Q: What does PBEsol give for CoAuCu$_{4}$Sn$_{6}$ (C2/m)?
A: The volume per atom is 19 Å3/atom.